{"formula": "Ta-Pt compound Ta8Pt", "sg": "I4/mmm", "case": "(100) facet, d_slab = 14.4 Å", "xc": "DFT-r2SCAN", "mean nearest-neighbour distance [Å]": 2.793, "slab thickness between the outermost nuclei [Å]": 12.68, "shortest interatomic contact [Å]": 2.744}